Calculated properties

formula  symmetry  functional  ΔEf [eV per atom]
YNi2As3  I4/mmm  DFT-r2SCAN  -0.7
Sr2MnSiF2  P63/mmc  DFT-r2SCAN  -2.2
CdPoO3  Pna21  DFT-PBEsol  -1.1
Mo3O3Cl11  Cm  r2SCAN+U+rVV10  -1.1
Ag6V2O7  R-3  DFT-r2SCAN  -1.2
RbFeCl4  Cc  r2SCAN+U+rVV10  -1.5
RbSrBi  P4/nmm  DFT-PBE  -0.7
2H-AgAlO2  -  DFT-PBE  -1.9